La2CuNiO5 in C2/c by DFT-r2SCAN → largest atomic moment 1.44 μB, magnetisation 0.00 T, lead of parallel spins over the best other order -27 meV per magnetic atom
Th2AuAl3 in P6/mmm by DFT-r2SCAN → shear modulus 45 GPa, Young's modulus 116 GPa
SmCuTh2N4 in P-3m1 by DFT-r2SCAN (remark: 4f moments left out) → net magnetic moment 0.0 μB per atom
ordered ZrI0.5Br1.5 in Pm by DFT-HSE06 → calculated band gap 0.4 eV
MnSe2 in Pnnm by DFT-r2SCAN → density 5.28 g/cm³, energy above competing phases 74 meV/atom, cohesive energy 3.36 eV/atom
NaBi4CoO8 in P-1, no spin by r2SCAN+U → formation energy -1.3 eV per atom
EuRe2B6 in Immm by DFT-PBE → volume 10 Å³ per atom
Cs3NaS in P63/mmc by DFT-PBE → density 2.10 g/cm³, cohesive energy 1.82 eV/atom
hexagonal Na3P by evGW0 → calculated band gap 1.8 eV
Re2Al in I4/mmm by DFT-r2SCAN → density 15.57 g/cm³, energy above competing phases -67 meV/atom, cohesive energy 6.53 eV/atom, states at Fermi level 0.46 per eV per atom
Li2HSCl in Pnma by DFT-r2SCAN → density 1.54 g/cm³, cohesive energy 3.25 eV/atom
WIrB4 in Pmma by DFT-r2SCAN → volume 9 Å³ per atom